DFT results

compound, case, method, result
complex of MoH2(O)2 with SiH3F formed when MoH(O)2F and SiH4 exchange ligands in the gas phase, spin-zero state, ωB97X-D3(BJ), Mo–F separation for the bond that undergoes scission in the reaction 2.42 angstrom; Mo–F Mayer BO (bond cleaved in the reaction) 0.14; Si–H separation for the bond that undergoes scission in the reaction 2.82 angstrom; Si–H Mayer BO (bond cleaved in the reaction) 0.00; separation of the molybdenum and hydrogen atoms between which the reaction forms a bond 1.72 angstrom; Mo-H MBO (bond formed on reaction) 0.92
gas-phase reaction MoF5 + H2O2 → Mo(OOH)F4 + HF, -, ωB97X-D3(BJ), r(Mo–F) of the reacting bond in the first reactant 1.81 angstrom; Mayer bond order in reactant 1 of the Mo–F bond involved in the reaction 0.96; Mo partial charge in the first reactant (Hirshfeld scheme) 1.08 e; second reactant's reacting H–O bond length 0.97 angstrom; Mayer bond order (MBO) of the reactive H–O bond in the second reactant 0.98